| Compound | Space group | System | Theory | Remark | Result |
|---|---|---|---|---|---|
| Y₂MnPt₃Si₄ | P4̄m2, no. 115 | neutral Si-on-Pt antisite defect (Si_Pt) (4-fold site), simulation box of 30 atoms | r²SCAN+rVV10 | - | mean density of states in a window of roughly ±0.4 eV centred on EF 0.329 states/eV per atom; DOS spin polarization near EF -5.10 %; total spin moment per cell 10.53 μB; largest local magnetic moment (spin contribution) 3.473 μB |
| Ba₃Ag₈ | Immm, no. 71 | Pd substitutional on Ag (Pd_Ag) (site 1 of 4), 1 out of 24 | HSE06 | - | mean density of states in a window of roughly ±0.4 eV centred on EF 0.339 states/eV per atom |
| Co3GaIn3 | R-3m | - | PBEsol | - | mean density of states in a window of roughly ±0.4 eV centred on EF 0.639 states/eV per atom; DOS spin polarization near EF -5.89 %; largest local magnetic moment (spin contribution) 0.393 μB |
| calcium tellurate | P2/c, no. 13 | Sb substitutional on Ca (Sb_Ca), 1 out of 8 | r²SCAN | doubtful: two programs disagree under PBEsol | substitution energy 6.45 eV |
| VPt₃ | P6₃/mmc, no. 194 | Ag substitutional on Pt (Ag_Pt), 1 out of 18 | PBEsol+DMFT | - | max. long-lived d moment (PM state) 0.754 μB; maximum equal-time d-shell moment 2.011 μB |
| 4H-zinc sulfide | - | Sn substitutional on Zn (Sn_Zn) (site 1 of 2), doped with 25% tin | HSE06 | - | a-axis length 3.863 angstrom; c 14.04 angstrom; average distance from the dopant site to its 4 nearest neighbors 2.804 angstrom; ΔV/V (per-atom volumes) 13.58 % |
| Ta5WC6 | C2/m | (110) surface, 8.9 Å film | PBEsol | - | mean density of states in a window of roughly ±0.2 eV centred on EF 0.408 states/eV per atom |
| VMoGe4 | Cmme | - | r²SCAN | - | mean density of states in a window of roughly ±0.4 eV centred on EF 0.353 states/eV per atom; G_VRH 130.3 GPa; Young's modulus (Voigt–Reuss–Hill average) 307.8 GPa; Voigt-Reuss-Hill Poisson ratio ν_VRH 0.181; polycrystalline P-wave velocity 6.390 km s⁻¹; aggregate shear-wave velocity VS 3.988 km s⁻¹ |
| WRh | Pmma, no. 51 | (100) face, slab thickness = 13.2 Å | r²SCAN+rVV10 | - | mean density of states in a window of roughly ±0.2 eV centred on EF 0.710 states/eV per atom |
| In₂GaPSb₂ | I4̄m2, no. 119 | neutral Ga-on-Sb antisite defect (Ga_Sb), supercell size: 30 atoms, reference: pure elements | r²SCAN+D3(BJ) | - | energy of formation 1.30 eV |
| Sc₂O₂ClBr | Pmm2, no. 25 | - | HISS | doubtful | hole effective mass mh* harmonically averaged over directions 1.520 mₑ |
| Mo5Ir4Ni | P4/mmm | - | PBEsol | - | bulk modulus 320 GPa |
| Mg₇In₂ | P3̄1m, no. 162 | (112̄0) face, slab thickness = 5.5 Å | PBEsol+D3(BJ) | doubtful: it includes the strain energy of another functional's geometry | surface energy σ 0.97 J/m² |
| MnNiCu₂ | I4̄m2, no. 119 | - | PET-OMat-S (machine-learned potential) | - | lowest ω_opt(Γ) (< 0 if imaginary) 175.8 cm⁻¹ |
| Cr₄AlB₆ MAB phase | - | In substitutional on Al (In_Al), 1 out of 4 | LDA | doubtful: it includes the strain energy of another functional's geometry | substitution energy 2.11 eV |
| Ca₆YSe₈ | I4/mmm, no. 139 | Cd substitutional on Ca (Cd_Ca), 1 out of 12 | r²SCAN+SOC | - | mean density of states in a window of roughly ±0.4 eV centred on EF 0.397 states/eV per atom |
| LaCu₂InO₄ | P3̄m1, no. 164 | (112̄0) face, slab thickness = 7.2 Å | HSE12s+SOC | - | ionization energy 4.93 eV |
| Zr₃Co | Cmcm, no. 63 | - | PBEsol | - | mean density of states in a window of roughly ±0.4 eV centred on EF 1.137 states/eV per atom |
| BaSrNi₂Zn₂Ge₄ | C222, no. 21 | - | PBEsol | - | mean density of states in a window of roughly ±0.4 eV centred on EF 0.499 states/eV per atom; G_VRH 34.30 GPa; Young's modulus (Voigt–Reuss–Hill average) 89.38 GPa; highest Gamma-point phonon wavenumber of the calculated cell 231.7 cm⁻¹; energy of mixing ΔE_mix (reference states: SrNiZnGe₂ and BaNiZnGe₂, both in space group I4̄m2) 5.369 meV atom⁻¹; Voigt-Reuss-Hill Poisson ratio ν_VRH 0.303 |
| In₄AlP₂Sb₃ | C2, no. 5 | (100) face, slab thickness = 19.5 Å | r²SCAN | - | nearest-neighbor distance averaged over all atoms 2.579 angstrom; vertical distance between the film's topmost and bottommost nuclei 19.76 angstrom; separation of the closest pair of atoms 2.387 angstrom |
| Bi6O8S | R-3 | - | AM05 | doubtful: it includes the strain energy of another functional's geometry | E_form -1.05 eV atom⁻¹ |
| LaGaGe | P3m1 | - | r²SCAN | - | a-axis length 4.230 angstrom; c 4.594 angstrom |
| Pt₂In₃ | P3̄m1, no. 164 | Ni substitutional on In (Ni_In) (11-fold site), 1 out of 18 | HSE06 | - | mean density of states in a window of roughly ±0.4 eV centred on EF 0.241 states/eV per atom |
| AlPS₂Se₂ | P222, no. 16 | Si substitutional on P (Si_P) (next to 4 Se), 1 out of 4 | HSE06+D3(BJ) | - | calculated largest eigenvalue gap in the neighborhood of the Fermi level 2.406 eV; calculated highest occupied to lowest unoccupied eigenvalue gap 0.000 eV |